Computed values

SiMe4 adsorbed on Ge(100)-(2×1), with one Cl on each dimer atom, not dissociated, surface concentration 0.78E14 cm-2; ωB97M-V//r²SCAN+rVV10 (remark: not checked against measurements); adsorption energy (negative if bound) -0.31 eV